First-principles data

SrPtZn (P4/nmm) | DFT (r2SCAN) | density of states at the Fermi level with spin-orbit coupling 0.24 per eV per atom
YSc6Zr2 (P-6m2) | DFT (r2SCAN) | first-neighbor distance r(Sc–Sc) 3.05 Å | shortest Sc–Zr bond length 3.15 Å | first-neighbor distance r(Y–Y) 3.32 Å
Rb4Zr6BCl18 (C2/m) | r²SCAN+rVV10 shifted to the HSE06 gap | real part of the refractive index at 589 nm with the electric field 52° off the a axis 2.22 | refractive index nb at 589 nm 2.28 | refractive index at 589 nm at 26° to the c axis 2.37
MgHfRh2Ga2 (P-3m1) | DFT (r2SCAN) | ħω_p 5.76 eV | rms band velocity at the Fermi level 6.24 ×10⁵ m/s | product of electrical resistivity ρ and carrier mean free path λ 9.73 ×10⁻¹⁶ Ω m² | lowest Drude plasma frequency 4.70 eV | maximum plasma frequency 6.22 eV | resistivity scaling figure of merit ρλ for the best axis 8.84 ×10⁻¹⁶ Ω m²